At the PET-MAD-S 1.6 (machine-learned potential) level, ZrMoSi2C4 (P3m1) (P3m1 order with 30% unlike pairs) shows an energy relative to the P3m1 order with 40% unlike pairs of -48.93 meV/atom.
At the HSE06 level, MoNbSi2C4 (P3m1, #156) (P3m1 ordered phase, 10% dissimilar pairs) (remark: doubtful: it includes the strain energy of another functional's geometry) shows an energy relative to the P3m1 order with 40% unlike pairs of -122.6 meV/atom.